Simulation summary

In at an Mo site in a-MoN, averaged over sites by RPBE on r2SCAN geometries (remark: not checked against measurements; a learned potential made the glass) → substitution energy (against bulk In and bulk Mo) 2.47 eV